Calculated properties

Crystal & Symmetry & System & Theory & Result \\
\hline
PtAuIn3 & P2/m & - & MACE-MPA-0 (machine-learned potential) & Hill-averaged shear modulus GH 19.82 GPa; Hill Young's modulus EH 54.60 GPa; Poisson's ratio (Hill) 0.377; longitudinal wave velocity of the polycrystalline aggregate 3.000 km s⁻¹; S-wave velocity of the polycrystalline material 1.331 km s⁻¹; θD from the mean sound velocity 159.9 K \\
MgAl2HfO6 & R3 & - & SevenNet-l3i5 (machine-learned potential) & Hill-averaged shear modulus GH 94.52 GPa; Hill Young's modulus EH 241.1 GPa; elastic modulus C11 345.7 GPa; elastic modulus C12 152.7 GPa; elastic modulus C13 93.96 GPa; elastic modulus C33 267.6 GPa \\
niobium tungsten chromium nitride (NbW2CrN2) & P4mm & - & MACE-MPA-0 (machine-learned potential) & Hill-averaged shear modulus GH 107.7 GPa; Hill Young's modulus EH 290.3 GPa; elastic modulus C11 443.3 GPa; elastic modulus C12 304.4 GPa; elastic modulus C13 213.8 GPa; elastic modulus C33 520.1 GPa \\
BiK4Na2P & P-6m2 & lattice parameters set to K4Na2AsBi values & PBEsol & Hill-averaged shear modulus GH 8.47 GPa; Hill Young's modulus EH 21.15 GPa; elastic modulus C11 27.09 GPa; elastic modulus C12 10.99 GPa; elastic modulus C13 6.27 GPa; elastic modulus C33 25.45 GPa \\
Fe2InSi & P4/mmm & on the lattice of Fe2AlSi & MACE-MPA-0 (machine-learned potential) & Hill-averaged shear modulus GH 149.7 GPa; Hill Young's modulus EH 395.4 GPa; elastic modulus C11 495.4 GPa; elastic modulus C12 276.1 GPa; elastic modulus C13 313.4 GPa; elastic modulus C33 506.4 GPa \\
BaMg2LaFe intermetallic & Imma & Imma site ordering & PET-OMat-S (machine-learned potential) & Hill-averaged shear modulus GH 18.83 GPa; Hill Young's modulus EH 47.53 GPa; maximum zone-centre vibrational frequency of the computational cell 240.8 1/cm; E − E(P4/mmm ordering) 70.34 meV per atom; Poisson's ratio (Hill) 0.262; longitudinal wave velocity of the polycrystalline aggregate 3.640 km s⁻¹ \\
Y5N & R-3m & - & PET-OMAD-S (machine-learned potential) & Hill-averaged shear modulus GH 28.99 GPa; Hill Young's modulus EH 72.71 GPa; elastic modulus C11 107.1 GPa; elastic modulus C12 31.75 GPa; elastic modulus C13 18.03 GPa; elastic modulus C33 96.34 GPa \\
CrAlF6 & R-3 & - & MACE-MPA-0 (machine-learned potential) & Hill-averaged shear modulus GH 49.24 GPa; Hill Young's modulus EH 97.72 GPa; elastic modulus C11 82.74 GPa; elastic modulus C12 -25.72 GPa; elastic modulus C13 20.02 GPa; elastic modulus C33 132.1 GPa \\
Hf6Zn7 intermetallic & R-3m & - & MACE-MPA-0 (machine-learned potential) & Hill-averaged shear modulus GH 50.05 GPa; Hill Young's modulus EH 129.7 GPa; elastic modulus C11 175.5 GPa; elastic modulus C12 70.96 GPa; elastic modulus C13 74.06 GPa; elastic modulus C33 162.9 GPa \\
GeTe2 & I-42d & - & WC & Hill-averaged shear modulus GH 16.66 GPa; Hill Young's modulus EH 40.55 GPa; elastic modulus C11 37.08 GPa; elastic modulus C12 9.08 GPa; elastic modulus C13 21.48 GPa; elastic modulus C33 44.79 GPa \\
Ag2MgSe4Si & I-42m & - & PET-OMat-S (machine-learned potential) & Hill-averaged shear modulus GH 14.78 GPa; Hill Young's modulus EH 40.19 GPa; elastic modulus C11 59.91 GPa; elastic modulus C12 42.13 GPa; elastic modulus C13 40.78 GPa; elastic modulus C33 62.46 GPa \\
Ni2Cu3 intermetallic & Immm & - & SevenNet-l3i5 (machine-learned potential) & Hill-averaged shear modulus GH 60.55 GPa; Hill Young's modulus EH 163.7 GPa; Poisson's ratio (Hill) 0.352; longitudinal wave velocity of the polycrystalline aggregate 5.383 km s⁻¹; S-wave velocity of the polycrystalline material 2.575 km s⁻¹; θD from the mean sound velocity 385.3 K \\